Calculated properties

We ran transition-state theory on PBEsol with r2SCAN+rVV10's prefactor on a single Zr adatom on Ta(110) (remark: the same calculation in r2SCAN+rVV10 missed its lab check on barriers) and found that its rate per path of hopping in the easiest direction (25 °C) is 5.1e+07 s⁻¹, its rate per path of hopping in the easiest direction (100 °C) is 4.3e+08 s⁻¹, its rate per path of hopping in the easiest direction (250 °C) is 4.9e+09 s⁻¹ and its rate per path of hopping in the easiest direction (400 °C) is 1.9e+10 s⁻¹.
We ran transition-state theory on r2SCAN+rVV10 on a single Co adatom on Cu(100) with 0.25 ML Ga substituted into the top layer (remark: not checked against measurements; the added element's arrangement is assumed) and found that its rate per path of hopping in the easiest direction (25 °C) is 47 s⁻¹, its rate per path of hopping in the easiest direction (100 °C) is 7400 s⁻¹, its rate per path of hopping in the easiest direction (250 °C) is 2.3e+06 s⁻¹ and its rate per path of hopping in the easiest direction (400 °C) is 5.7e+07 s⁻¹.
When one Au adatom on strained Pt(111) (εxx = εyy = +3%) is calculated with transition-state theory on PBEsol (remark: not checked against measurements), the rate per path of hopping in the easiest direction (25 °C) is 5.6e+07 s⁻¹, the rate per path of hopping in the easiest direction (100 °C) is 4.5e+08 s⁻¹, the rate per path of hopping in the easiest direction (250 °C) is 4.7e+09 s⁻¹ and the rate per path of hopping in the easiest direction (400 °C) is 1.8e+10 s⁻¹.
When Os_1 on Mo(110) is calculated with transition-state theory on r2SCAN+rVV10 (remark: this method missed its lab check on barriers), the rate per path of hopping in the easiest direction (25 °C) is 0.0061 s⁻¹, the rate per path of hopping in the easiest direction (100 °C) is 4.6 s⁻¹, the rate per path of hopping in the easiest direction (250 °C) is 8900 s⁻¹ and the rate per path of hopping in the easiest direction (400 °C) is 590000 s⁻¹.
When Sb_1 on Ag(100) is calculated with transition-state theory on r2SCAN+rVV10 (remark: this method missed its lab check on barriers), the rate per path of hopping in the easiest direction (25 °C) is 0.21 s⁻¹, the rate per path of hopping in the easiest direction (100 °C) is 87 s⁻¹, the rate per path of hopping in the easiest direction (250 °C) is 85000 s⁻¹ and the rate per path of hopping in the easiest direction (400 °C) is 3.9e+06 s⁻¹.
When one W adatom on strained Au(111) (εxx = εyy = +1.5%) is calculated with transition-state theory on RPBE with r2SCAN+rVV10's prefactor (remark: not checked against measurements; the adatom is metastable, as it's lower once it enters or rearranges the surface; only a scale, as the barrier is under 3 kT), the rate per path of hopping in the easiest direction (250 °C) is 2.4e+11 s⁻¹ and the rate per path of hopping in the easiest direction (400 °C) is 4e+11 s⁻¹.
We ran transition-state theory on RPBE with r2SCAN+rVV10's prefactor on a single Mg adatom on Ru(0001), with a full layer of H in fcc hollows (remark: the same calculation in r2SCAN+rVV10 missed its lab check on barriers) and found that its rate per path of hopping in the easiest direction (25 °C) is 8.1e+07 s⁻¹, its rate per path of hopping in the easiest direction (100 °C) is 8.3e+08 s⁻¹, its rate per path of hopping in the easiest direction (250 °C) is 1.2e+10 s⁻¹ and its rate per path of hopping in the easiest direction (400 °C) is 5.1e+10 s⁻¹.
When a single Ni adatom on Re(0001) is calculated with transition-state theory on PBEsol with r2SCAN+rVV10's prefactor (remark: the same calculation in r2SCAN+rVV10 missed its lab check on barriers), the rate per path of hopping in the easiest direction (25 °C) is 160000 s⁻¹, the rate per path of hopping in the easiest direction (100 °C) is 4.9e+06 s⁻¹, the rate per path of hopping in the easiest direction (250 °C) is 2.5e+08 s⁻¹ and the rate per path of hopping in the easiest direction (400 °C) is 2.2e+09 s⁻¹.
When Re_1 on Hf(0001) is calculated with transition-state theory on r2SCAN+rVV10 with PBEsol's prefactor (remark: this method missed its lab check on barriers; the program warned about an electronic state; the slab's magnetism may be an artefact; only a scale, as the barrier is under 3 kT), the rate per path of hopping in the easiest direction (400 °C) is 1.7e+11 s⁻¹.
We ran transition-state theory on PBEsol on an isolated Co adatom on strained Ti(0001) (in-plane εxx = εyy = −1.5%) (remark: not checked against measurements; the program warned about an electronic state; functionals disagree on its spin) and found that its rate per path of hopping in the easiest direction (25 °C) is 5.5e+07 s⁻¹, its rate per path of hopping in the easiest direction (100 °C) is 4.8e+08 s⁻¹, its rate per path of hopping in the easiest direction (250 °C) is 5.8e+09 s⁻¹ and its rate per path of hopping in the easiest direction (400 °C) is 2.3e+10 s⁻¹.
We ran transition-state theory on PBEsol with r2SCAN+rVV10's prefactor on a single Ag adatom on Ir(111) under 3% of biaxial tension (remark: not checked against measurements) and found that its rate per path of hopping in the easiest direction (25 °C) is 9.1e+09 s⁻¹ and its rate per path of hopping in the easiest direction (100 °C) is 2.5e+10 s⁻¹.
When a single Sn adatom on W(211) is calculated with transition-state theory on PBEsol (remark: the same calculation in r2SCAN+rVV10 missed its lab check on barriers), the rate per path of hopping in the easiest direction (25 °C) is 2e+06 s⁻¹, the rate per path of hopping in the easiest direction (100 °C) is 3.2e+07 s⁻¹, the rate per path of hopping in the easiest direction (250 °C) is 7.4e+08 s⁻¹ and the rate per path of hopping in the easiest direction (400 °C) is 4.2e+09 s⁻¹.